Calculated properties

At the hybrid DFT (HSE06) level, the (100) surface of Cu2InAlSe4 [I-42m] (8.5 Å film) shows a calculated smallest direct gap of 1.255 eV.
At the hybrid DFT (HSE06) level, the (11-20) surface plane of BaSrO2 [P-6m2] (t_film = 3.6 Å) shows a calculated smallest direct gap of 1.861 eV.
According to TASK, Bi3AsS3 [P2_1/m] has a calculated smallest direct gap of 1.210 eV.
According to hybrid DFT (HSE06), the (0 0 1) surface plane of RbMnO4 [Pnma] (t_film = 3.8 Å) has a calculated smallest direct gap of 3.783 eV.
According to HISS, a 2D sheet of Sb6Se4Te5 [C2/m] (1 monolayer) has a calculated smallest direct gap of 1.018 eV.
At the hybrid DFT (HSE06) level, the (010) surface of ZnInGeAs3 [Cm] (6.1 Å film) shows a calculated smallest direct gap of 0.801 eV.
According to hybrid DFT (HSE06), the (001) surface of Ba5Sb4 [Cmce] (9.0 Å film) has a calculated smallest direct gap of 1.559 eV.
According to hybrid DFT (HSE06), the (110) surface of Fr2TeS2 [Cmc21] (6.4 Å film) has a calculated smallest direct gap of 2.674 eV.
At the hybrid DFT (HSE06) level, the (010) surface of CsAsH2 [Cm] (5.9 Å film) shows a calculated smallest direct gap of 2.498 eV.
According to DFT (r2SCAN), a (010) film of NaGaO2 (about 7 Å thick, with Cu for the outermost Na) has a calculated smallest direct gap of 1.905 eV.
At the DFT (r2SCAN) level, the (11-20) surface plane of BeZnS2 [Cm] (t_film = 3.6 Å) shows a calculated smallest direct gap of 4.318 eV.
At the HISS+SOC level, the (010) surface of GaAl4As2Sb3 [Cm] (4.2 Å film) shows a calculated smallest direct gap of 2.340 eV.